PBEsol on HSE06 geometries gives the C-vacancy pair (C$_{Si}$–V$_{O}$) in low quartz (SiO$_2$) (charge -1, spin 1/2, about C1 symmetry, nucleus: O with 2 Si at 1.60 to 1.62 Å, 2.81 Å from the atom with the most spin) a ¹⁷O isotropic hyperfine coupling constant of -11.1 MHz, a uniaxial hyperfine constant b of the oxygen-17 nucleus (A∥ = a + 2b) of -3.31 MHz, a ¹⁷O quadrupole coupling constant of -4.75 MHz and a local spin population from Voronoi analysis of 0.023 electrons.
DD-PBE0 on HSE06 geometries predicts that Ta on the Hf site (Ta$_{Hf}$) in monoclinic HfO$_2$ (charge 0, spin 1/2, about C1 symmetry, nucleus: O with 1 Ta at 2.15 Å and 3 Hf at 2.15 to 2.24 Å, 2.15 Å from the atom with the most spin) has a ¹⁷O isotropic hyperfine coupling constant of 0.94 MHz, a uniaxial hyperfine constant b of the oxygen-17 nucleus (A∥ = a + 2b) of -3.81 MHz and a local spin population from Voronoi analysis of 0.038 electrons.